First-principles data

HSE06 run on Y6InBiO2 (space group Fm-3m, #225) finished: volume = 21.8 Å³ per atom